First-principles data

crystal & symmetry & case & method & remark & result \\
\hline
Sc2In3AlN6 & Fmmm & Fmmm order with 67% unlike pairs & r²SCAN & doubtful & hole conductivity effective mass (directional harmonic mean) 0.597 mₑ \\
GeSiN2O & Cc & - & BLYP & - & mean atomic volume 13.6 Å3/atom \\